Simulation summary

Q: What does PBEsol give for PdNiAuSn (space group No. 119)?
A: The elastic Debye temperature is 178.0 K.

Task: estimate the r2SCAN result for CdPt<sub>3</sub>O<sub>6</sub> (space group No. 65).
Answer: elastic Debye temperature 382.3 K

Q: What does PBEsol give for Al<sub>2</sub>GeSe (space group No. 122)?
A: The elastic Debye temperature is 337.8 K.

Q: What does rVV10 give for MgPbS<sub>2</sub> (space group No. 186)?
A: The elastic Debye temperature is 187.2 K.